Calculated properties

We ran MACE-MPA-0 (machine-learned potential) on WRu₃FeSi₅ in P4mm (remark: without LO-TO splitting) and found that its maximum zone-center phonon frequency (no LO-TO splitting) is 398 cm⁻¹. We ran SevenNet-0 (machine-learned potential) on VCoGe2 in P4/nmm (remark: doubtful: it relaxed to a cell whose proportions differ from the given one's by over 8%; without LO-TO splitting) and found that its maximum zone-center phonon frequency (no LO-TO splitting) is 278 cm⁻¹. When Hf3TiFe4 in P4/mmm is calculated with SevenNet-l3i5 (machine-learned potential) (remark: without LO-TO splitting), the maximum zone-center phonon frequency (no LO-TO splitting) is 280 cm⁻¹. We ran PBEsol on Ba₂PdNiSb₂ in P-6m2 (remark: without LO-TO splitting) and found that its maximum zone-center phonon frequency (no LO-TO splitting) is 211 cm⁻¹. When La₄TaAs₂Te in P2/m is calculated with PBEsol (remark: without LO-TO splitting), the maximum zone-center phonon frequency (no LO-TO splitting) is 177 cm⁻¹. When La₃Ag₃Si₂Ge in P-62m is calculated with PET-OMat-S (machine-learned potential) (remark: without LO-TO splitting), the maximum zone-center phonon frequency (no LO-TO splitting) is 235 cm⁻¹. When Pb2CoPO6 in Fm-3m is calculated with MACE-MPA-0 (machine-learned potential) (remark: without LO-TO splitting), the maximum zone-center phonon frequency (no LO-TO splitting) is 703 cm⁻¹. We ran PBEsol on Fe₃PtNi₄ in C2/m (remark: without LO-TO splitting) and found that its maximum zone-center phonon frequency (no LO-TO splitting) is 273 cm⁻¹. When Al₈Ge in I4/mmm is calculated with PBEsol (remark: without LO-TO splitting), the maximum zone-center phonon frequency (no LO-TO splitting) is 285 cm⁻¹. When Ta₃MoC₄ in R-3m is calculated with PBEsol (remark: without LO-TO splitting), the maximum zone-center phonon frequency (no LO-TO splitting) is 690 cm⁻¹. When Li₆UO₆ in R-3m (ε_biax = +3% in the (0001) plane, all other strains zero) is calculated with r2SCAN (remark: without LO-TO splitting), the maximum zone-center phonon frequency (no LO-TO splitting) is 693 cm⁻¹. When Cu₄Si₂SeSTe₄ in Cm is calculated with PET-OMAD-S (machine-learned potential) (remark: without LO-TO splitting), the maximum zone-center phonon frequency (no LO-TO splitting) is 349 cm⁻¹.